Simulation summary

r2SCAN+rVV10 gives BaZnAs2 (space group I4/mmm) a Ba 5p PDOS per atom integrated over occupied states of 6.0, an E_F-referenced center of mass of the occupied Ba 5p partial DOS of -13.26 eV, a Zn 3d PDOS per atom integrated over occupied states of 10, an E_F-referenced center of mass of the occupied Zn 3d partial DOS of -7.48 eV, an As 4s PDOS per atom integrated over occupied states of 1.8 and an E_F-referenced center of mass of the occupied As 4s partial DOS of -10.33 eV.

r2SCAN meta-GGA predicts that RbBa2ReO6 (space group P21/c) has a Rb 4p PDOS per atom integrated over occupied states of 5.9, an occupied Rb 4p band centre relative to the VBM of -9.30 eV, a Ba 5p PDOS per atom integrated over occupied states of 5.9, an occupied Ba 5p band centre relative to the VBM of -10.77 eV, a Re 5d PDOS per atom integrated over occupied states of 3.8 and an occupied Re 5d band centre relative to the VBM of -4.51 eV.

r2SCAN+rVV10 gives KAuBr4 (space group P21/c) a K 3p PDOS per atom integrated over occupied states of 6.0, an occupied K 3p band centre relative to the VBM of -12.15 eV, an Au 5d PDOS per atom integrated over occupied states of 9.2, an occupied Au 5d band centre relative to the VBM of -3.88 eV, a Br 4p PDOS per atom integrated over occupied states of 5.4 and an occupied Br 4p band centre relative to the VBM of -1.66 eV.

r2SCAN+rVV10 predicts that C7H5Cl2NS (space group P21/c) has a S 3p PDOS per atom integrated over occupied states of 4.3, an occupied S 3p band centre relative to the VBM of -1.41 eV, a Cl 3p PDOS per atom integrated over occupied states of 5.0 and an occupied Cl 3p band centre relative to the VBM of -3.53 eV.

r2SCAN meta-GGA predicts that Ba2Mn2PuN6 (space group R-3m) has a Ba 5p PDOS per atom integrated over occupied states of 5.9, an E_F-referenced center of mass of the occupied Ba 5p partial DOS of -12.97 eV, a Mn 3d PDOS per atom integrated over occupied states of 5.2, an E_F-referenced center of mass of the occupied Mn 3d partial DOS of -4.00 eV, a Pu 6d PDOS per atom integrated over occupied states of 1.8 and an E_F-referenced center of mass of the occupied Pu 6d partial DOS of -3.92 eV.

r2SCAN meta-GGA gives BaAg5Ga2 (space group Immm) a Ba 5p PDOS per atom integrated over occupied states of 6.0, an E_F-referenced center of mass of the occupied Ba 5p partial DOS of -13.60 eV, an Ag 4d PDOS per atom integrated over occupied states of 9.8, an E_F-referenced center of mass of the occupied Ag 4d partial DOS of -4.86 eV, a Ga 4s PDOS per atom integrated over occupied states of 1.5 and an E_F-referenced center of mass of the occupied Ga 4s partial DOS of -6.30 eV.

r2SCAN meta-GGA gives ZrAsSe (space group Immm) a Zr 4d PDOS per atom integrated over occupied states of 2.9, an As 4s PDOS per atom integrated over occupied states of 1.6, an E_F-referenced center of mass of the occupied As 4s partial DOS of -10.71 eV, an As 4p PDOS per atom integrated over occupied states of 3.5, an E_F-referenced center of mass of the occupied As 4p partial DOS of -2.79 eV and a Se 4p PDOS per atom integrated over occupied states of 4.5.

r2SCAN meta-GGA gives LiPdPSe4 (space group I4/mcm) a Pd 4d PDOS per atom integrated over occupied states of 9.0, an occupied Pd 4d band centre relative to the VBM of -2.42 eV, a P 3p PDOS per atom integrated over occupied states of 2.9, a Se 4p PDOS per atom integrated over occupied states of 4.4 and an occupied Se 4p band centre relative to the VBM of -3.00 eV.

r2SCAN meta-GGA gives V6FeIn (space group Pm-3) an In 5p PDOS per atom integrated over occupied states of 2.7 and an E_F-referenced center of mass of the occupied In 5p partial DOS of -3.09 eV.

r2SCAN meta-GGA predicts that Ca6Ag3N (space group P21/c) has an Ag 4d PDOS per atom integrated over occupied states of 9.9, an E_F-referenced center of mass of the occupied Ag 4d partial DOS of -5.07 eV, a N 2p PDOS per atom integrated over occupied states of 4.9 and an E_F-referenced center of mass of the occupied N 2p partial DOS of -2.61 eV.

r2SCAN meta-GGA predicts that Mg5Rh2Ir (space group I4/mmm) has a Rh 4d PDOS per atom integrated over occupied states of 8.9, an E_F-referenced center of mass of the occupied Rh 4d partial DOS of -1.96 eV, an Ir 5d PDOS per atom integrated over occupied states of 8.7 and an E_F-referenced center of mass of the occupied Ir 5d partial DOS of -2.15 eV.

r2SCAN meta-GGA gives La2Pt4GaSb3 (space group P-4m2) a Sb 5p PDOS per atom integrated over occupied states of 3.3 and an E_F-referenced center of mass of the occupied Sb 5p partial DOS of -4.21 eV.

r2SCAN meta-GGA gives Li2Au4AlSn (space group R-3m) an Au 5d PDOS per atom integrated over occupied states of 9.7, an E_F-referenced center of mass of the occupied Au 5d partial DOS of -5.05 eV, an Al 3p PDOS per atom integrated over occupied states of 2.7, an E_F-referenced center of mass of the occupied Al 3p partial DOS of -4.08 eV, a Sn 5s PDOS per atom integrated over occupied states of 1.6 and an E_F-referenced center of mass of the occupied Sn 5s partial DOS of -7.52 eV.

r2SCAN meta-GGA gives NbRu6Al5 (space group Cmmm) a Nb 4d PDOS per atom integrated over occupied states of 3.9, an E_F-referenced center of mass of the occupied Nb 4d partial DOS of -3.16 eV, a Ru 4d PDOS per atom integrated over occupied states of 7.5, an E_F-referenced center of mass of the occupied Ru 4d partial DOS of -2.21 eV, an Al 3p PDOS per atom integrated over occupied states of 2.0 and an E_F-referenced center of mass of the occupied Al 3p partial DOS of -3.54 eV.

r2SCAN meta-GGA predicts that CaLaPd5Sn2 (space group P4/mmm) has a La 5d PDOS per atom integrated over occupied states of 2.1, an E_F-referenced center of mass of the occupied La 5d partial DOS of -3.00 eV, a La 4f PDOS per atom integrated over occupied states of 0.2, an E_F-referenced center of mass of the occupied La 4f partial DOS of -2.68 eV, a Pd 4d PDOS per atom integrated over occupied states of 9.3 and an E_F-referenced center of mass of the occupied Pd 4d partial DOS of -3.07 eV.

r2SCAN+rVV10 gives NaAsI4 (space group C2/c) an As 4s PDOS per atom integrated over occupied states of 2.0, an occupied As 4s band centre relative to the VBM of -10.01 eV, an As 4p PDOS per atom integrated over occupied states of 2.7, an I 5p PDOS per atom integrated over occupied states of 5.3 and an occupied I 5p band centre relative to the VBM of -1.35 eV.